First-principles data

[optB88-vdW] ZrTiSnS6 in Cm: mean atomic volume = 22 Å^3/atom
[PBEsol] Sr2Ir2AlSi in P4mm, tetragonal: mean atomic volume = 23 Å^3/atom
[HSE06] ordered Rb0.75K0.25H in Pm-3m, cubic: mean atomic volume = 26 Å^3/atom
[PBEsol] Li4TiS4 in I-42m: mean atomic volume = 20 Å^3/atom
[WC] Ba2LaBiO6 in R-3, rhombohedral: mean atomic volume = 17 Å^3/atom
[r2SCAN] CaWS4 in I41/a, tetragonal: mean atomic volume = 24 Å^3/atom
[MACE-MPA-0 (machine-learned potential)] RuGe in P6/mmm, hexagonal: mean atomic volume = 17 Å^3/atom
[SevenNet-l3i5 (machine-learned potential)] YGa3N4 in I-42m, tetragonal: mean atomic volume = 13 Å^3/atom
[HSE06] Hg3MgS2Se2 in Cmm2: mean atomic volume = 27 Å^3/atom
[r2SCAN] IrAsTe in Pmn21, orthorhombic, biaxially strained by +2% in the (100) plane: mean atomic volume = 21 Å^3/atom
[MACE-MPA-0 (machine-learned potential)] Tl2SiSe3 in P-1, triclinic: mean atomic volume = 33 Å^3/atom
[HSE06] As2Te5 in Fdd2 (remark: doubtful: it relaxed to a cell whose proportions differ from the given one's by over 8%): mean atomic volume = 45 Å^3/atom
[PET-OMAD-S (machine-learned potential)] Ag2ZnSnS4 in I-42m, +1% biaxial strain in the (001) plane: mean atomic volume = 22 Å^3/atom
[OFR2] RhNiSi4 in R-3m, rhombohedral: mean atomic volume = 14 Å^3/atom
[r2SCAN] Mo3WO12 in Cm, -2.4% biaxial strain in the (001) plane: mean atomic volume = 14 Å^3/atom
[PBEsol] LaCo2Ga5 in Immm: mean atomic volume = 16 Å^3/atom
[r2SCAN] Ca2LaTaO6 in R-3, rhombohedral: mean atomic volume = 14 Å^3/atom
[mBEEF] NbVMoO8 in Cm, monoclinic: mean atomic volume = 14 Å^3/atom
[r2SCAN] Ag2CdSiSe4 in I-42m, tetragonal: mean atomic volume = 26 Å^3/atom
[r2SCAN+rVV10] Cd6S3Se2Te in P3m1: mean atomic volume = 28 Å^3/atom
[PET-OMAD-S (machine-learned potential)] Mg2CdSe3 in Cmc21, orthorhombic: mean atomic volume = 27 Å^3/atom
[PBEsol] Zr3Mo3N4 in R32, rhombohedral: mean atomic volume = 12 Å^3/atom
[LDA] ordered AlP0.5Sb0.5 in R3m, rhombohedral, pressurized to 1 GPa: mean atomic volume = 24 Å^3/atom
[PBEsol] ordered AgI0.5Cl0.5 in P4/mmm, tetragonal: mean atomic volume = 24 Å^3/atom